Simulation summary

crystal  symmetry  case  method  remark  minimum principal value of the onsite force-constant tensor Φii of the phosphorus atom [eV/Å²]  middle eigenvalue of the on-site force-constant matrix of P [eV/Å²]  on-site force constant of P along the stiffest direction [eV/Å²]
wurtzite BeO  P6₃mc, #186  P_Be defect, defect charge of +1  HSE06 hybrid DFT  from a small supercell, whose images affect the defect strongly  24.1  29.3  34.8
beta-Si₃N₄  -  P_N defect, 6h N site, q = -2, P in an off-site configuration  HSE06 hybrid DFT  its small supercell probably lowers the symmetry  6.2  24.7  32.6